{"formula": "HfZrSi2S2", "sg": "P4mm, No. 99", "case": "Ti_Zr defect, on 1 of 4 sublattice sites", "xc": "PBEsol", "substitution energy [eV]": 0.87}
{"formula": "Al4P3As", "sg": "R3m, No. 160", "case": "In_Al defect (site 3 of 4), on 1 of 16 sublattice sites", "xc": "PBEsol", "remark": "doubtful: it includes the strain energy of another functional's geometry", "substitution energy [eV]": 0.77}
{"formula": "HfTiGa4", "sg": "I-4m2, No. 119", "case": "In_Ga defect (next to 6 Ga, 2 Hf and 4 Ti), on 1 of 16 sublattice sites", "xc": "PBEsol", "substitution energy [eV]": 0.71}
{"formula": "cubic barium fluoride", "sg": "Fm-3m, No. 225", "case": "La_Ba defect, on 1 of 8 sublattice sites", "xc": "PBEsol", "substitution energy [eV]": 1.31}
{"formula": "silicon carbide (SiC)", "sg": "P3m1, No. 156", "case": "P_C defect (site 5 of 5), on 1 of 20 sublattice sites", "xc": "PET-OMat-S (machine-learned potential)", "substitution energy [eV]": 1.75}
{"formula": "WHfSe2Te2", "sg": "P-6m2", "case": "As substituting for Te, 1 in 8", "xc": "PET-MAD-S 1.6 (machine-learned potential)", "remark": "doubtful: it includes the strain energy of another functional's geometry", "substitution energy [eV]": 0.63}
{"formula": "WMo3S4Te4", "sg": "P3m1", "case": "Cl substituting for S (site 3 of 4), 1 in 16", "xc": "MACE-MPA-0 (machine-learned potential)", "remark": "doubtful: it includes the strain energy of another functional's geometry", "substitution energy [eV]": 0.32}
{"formula": "TiAl3C3", "sg": "P63/mmc, No. 194", "case": "As_C defect (3-fold site), on 1 of 18 sublattice sites", "xc": "LDA", "remark": "doubtful: it includes the strain energy of another functional's geometry", "substitution energy [eV]": 0.69}
{"formula": "hafnium(IV) nitride (Hf3N4)", "sg": "I41/amd, No. 141", "case": "Bi_Hf defect (4-fold site), on 1 of 12 sublattice sites", "xc": "PET-OMat-S (machine-learned potential)", "substitution energy [eV]": 6.06}
{"formula": "RuIr3O8", "sg": "Cmmm, No. 65", "case": "Nb_Ir defect (site 1 of 2), on 1 of 6 sublattice sites", "xc": "r2SCAN", "substitution energy [eV]": -5.91}
{"formula": "W2SSe3", "sg": "P3m1, No. 156", "case": "Sb_Se defect (site 2 of 3), on 1 of 12 sublattice sites", "xc": "r2SCAN+D3(BJ)", "substitution energy [eV]": 2.27}
{"formula": "AgNaBr2", "sg": "R-3m, No. 166", "case": "S_Br defect, on 1 of 14 sublattice sites", "xc": "SevenNet-l3i5+D3(BJ) (machine-learned potential)", "substitution energy [eV]": 1.66}